* K2SbClF6 [P1]: r2SCAN+SOC valence spin splitting 0.00 meV, conduction spin splitting 0.00 meV
* Br1 H1 K2 O1 [P2₁/m, #11]: r2SCAN+SOC valence spin splitting 0.00 meV, valence spin splitting coefficient α 0.00 eV Å, conduction spin splitting 0.00 meV, conduction spin splitting coefficient α 0.00 eV Å
* Au1 Ca1 F5 [P1̄, #2]: r2SCAN+SOC valence spin splitting 0.00 meV, valence spin splitting coefficient α 0.00 eV Å, conduction spin splitting 0.00 meV, conduction spin splitting coefficient α 0.00 eV Å
* As1 I1 Sr2 [R3̄m, #166]: r2SCAN+SOC valence spin splitting 0.00 meV, valence spin splitting coefficient α 0.00 eV Å, conduction spin splitting 0.00 meV, conduction spin splitting coefficient α 0.00 eV Å
* YScOSe2 [P4/nmm]: r2SCAN+SOC valence spin splitting 0.00 meV, valence spin splitting coefficient α 0.00 eV Å, conduction spin splitting 0.00 meV, conduction spin splitting coefficient α 0.00 eV Å
* K3 O6 Tl1 Y2 [C2/m, #12]: r2SCAN+SOC valence spin splitting 0.00 meV, valence spin splitting coefficient α 0.00 eV Å, conduction spin splitting 0.00 meV, conduction spin splitting coefficient α 0.00 eV Å
* KNH2SO3 [Pbcm]: r2SCAN+SOC valence spin splitting 0.00 meV, valence spin splitting coefficient α 0.00 eV Å, conduction spin splitting 0.00 meV, conduction spin splitting coefficient α 0.00 eV Å
* Be2 F6 Mg1 [C2/c, #15]: r2SCAN+SOC valence spin splitting 0.00 meV, valence spin splitting coefficient α 0.00 eV Å, conduction spin splitting 0.00 meV, conduction spin splitting coefficient α 0.00 eV Å
* Br3 Li6 N1 [P2₁/c, #14]: r2SCAN+SOC valence spin splitting 0.00 meV, valence spin splitting coefficient α 0.00 eV Å, conduction spin splitting 0.00 meV, conduction spin splitting coefficient α 0.00 eV Å
* K4 Nb2 O7 [C2/m, #12]: r2SCAN+SOC valence spin splitting 0.00 meV, valence spin splitting coefficient α 0.00 eV Å, conduction spin splitting 0.00 meV, conduction spin splitting coefficient α 0.00 eV Å
* Bi2 O6 Ti1 Zn1 [Amm2, #38]: r2SCAN+SOC valence spin splitting 22 meV, conduction spin splitting 34 meV, conduction spin splitting coefficient α 0.48 eV Å
* FrCu3S2 [P-3m1]: r2SCAN+SOC valence spin splitting 0.00 meV, valence spin splitting coefficient α 0.00 eV Å, conduction spin splitting 0.00 meV, conduction spin splitting coefficient α 0.00 eV Å
* LaPtCl [R-3m]: r2SCAN+SOC valence spin splitting 0.00 meV, valence spin splitting coefficient α 0.00 eV Å, conduction spin splitting 0.00 meV, conduction spin splitting coefficient α 0.00 eV Å
* C2H12F6N2Si [Pnnm]: r2SCAN+SOC valence spin splitting 0.00 meV, valence spin splitting coefficient α 0.00 eV Å, conduction spin splitting 0.00 meV, conduction spin splitting coefficient α 0.00 eV Å
* Cs1 Pa1 Rb2 S4 [C2/m, #12]: r2SCAN+SOC valence spin splitting 0.00 meV, valence spin splitting coefficient α 0.00 eV Å, conduction spin splitting 0.00 meV, conduction spin splitting coefficient α 0.00 eV Å
* K3MnCrO8 [R3m]: r2SCAN+SOC valence spin splitting 0.00 meV, conduction spin splitting 2 meV
* C₁₄H₁₁O₄Rb [C2/c, #15]: r2SCAN+SOC valence spin splitting 0.00 meV, valence spin splitting coefficient α 0.00 eV Å, conduction spin splitting 0.00 meV, conduction spin splitting coefficient α 0.00 eV Å
* FrKS [P4/nmm]: r2SCAN+SOC valence spin splitting 0.00 meV, valence spin splitting coefficient α 0.00 eV Å, conduction spin splitting 0.00 meV, conduction spin splitting coefficient α 0.00 eV Å
* At1 Br4 Na5 [C2/m, #12]: r2SCAN+SOC valence spin splitting 0.00 meV, valence spin splitting coefficient α 0.00 eV Å, conduction spin splitting 0.00 meV, conduction spin splitting coefficient α 0.00 eV Å
* Cs2SnGeBr6 [Fm-3m]: r2SCAN+SOC valence spin splitting 0.00 meV, valence spin splitting coefficient α 0.00 eV Å, conduction split off energy 0.36 eV, conduction spin splitting 0.00 meV, conduction spin splitting coefficient α 0.00 eV Å
* NaBa4B10O18BrF2 [P21/c]: r2SCAN+SOC valence spin splitting 0.00 meV, valence spin splitting coefficient α 0.00 eV Å, conduction spin splitting 0.00 meV, conduction spin splitting coefficient α 0.00 eV Å
* Lu2 O12 W3 [C2/c, #15]: r2SCAN+SOC valence spin splitting 0.00 meV, valence spin splitting coefficient α 0.00 eV Å, conduction spin splitting 0.00 meV, conduction spin splitting coefficient α 0.00 eV Å
* Cl1 K1 O3 S1 [Pnma, #62]: r2SCAN+SOC valence spin splitting 0.00 meV, valence spin splitting coefficient α 0.00 eV Å, conduction spin splitting 0.00 meV, conduction spin splitting coefficient α 0.00 eV Å
* La17Al4Si9N33 [F-43m]: r2SCAN+SOC valence spin splitting 0.00 meV, conduction spin splitting 0.00 meV